First-principles data

a C dangling bond (backed by three C) near the interface of SiO2 on diamond(111), 0.7 Å into the diamond from interface 1, total charge 0, reaction: C• + HF → C-F + H by r2SCAN+rVV10 (remark: one path at one site in one model; not checked against measurements) => energy of the initial state relative to the neutral dangling bond alone and HF in the gas -0.40 eV, energy of the transition state relative to the neutral dangling bond alone and HF in the gas 2.56 eV, energy of the final state relative to the neutral dangling bond alone and HF in the gas 1.73 eV, reaction energy from separated reactants to separated products 1.85 eV
Si3≡C• adatom over a second-layer C near the polar-face SiO<sub>2</sub>/4H-SiC interface, 0.5 Å into the amorphous SiO2 from interface 1, the Si face, (0001), of 4H-SiC against SiO2, total charge 0, reaction: C• + HF → C-F + H by HSE06 (remark: one path at one site in one model; the released atom ends up bonded, not free; an end point may not be fully relaxed; the path dips below its start; not checked against measurements) => energy of the initial state relative to the neutral dangling bond alone and HF in the gas -0.14 eV
dangling bond of N3≡Ga• type near the GaN(0001)/HfO<sub>2</sub> interface, 0.7 Å into the GaN from interface 1, the Ga face, (0001), of GaN against HfO2, total charge 0, reaction: Ga• + HF → Ga-F + H by r2SCAN (remark: one path at one site in one model; the released atom ends up bonded, not free; not checked against measurements) => energy of the initial state relative to the neutral dangling bond alone and HF in the gas -0.29 eV, energy of the transition state relative to the neutral dangling bond alone and HF in the gas 0.44 eV
trivalent germanium center back-bonded to three silicon atoms near the SiO<sub>2</sub>/Si<sub>0.75</sub>Ge<sub>0.25</sub>(001) interface (relaxed Si<sub>0.75</sub>Ge<sub>0.25</sub>), 0.5 Å into the Si0.75Ge0.25 from interface 2, total charge 0, reaction: Ge• + HF → Ge-F + H by HSE06 (remark: one path at one site in one model; not checked against measurements) => energy of the initial state relative to the neutral dangling bond alone and HF in the gas -0.16 eV, energy of the transition state relative to the neutral dangling bond alone and HF in the gas 1.97 eV, energy of the final state relative to the neutral dangling bond alone and HF in the gas 1.48 eV, reaction energy from separated reactants to separated products 1.42 eV
unsaturated bond on a Si atom bonded to three other Si atoms, close to the interface of HfSiO<sub>4</sub> on Si(001), 0.5 Å into the Si from interface 2, the lower (001) face of Si against HfSiO4, total charge 0, reaction: Si• + HF → Si-F + H by HISS (remark: one path at one site in one model; the released atom ends up bonded, not free; not checked against measurements) => energy of the initial state relative to the neutral dangling bond alone and HF in the gas -0.28 eV, energy of the transition state relative to the neutral dangling bond alone and HF in the gas 1.37 eV, energy of the final state relative to the neutral dangling bond alone and HF in the gas -0.47 eV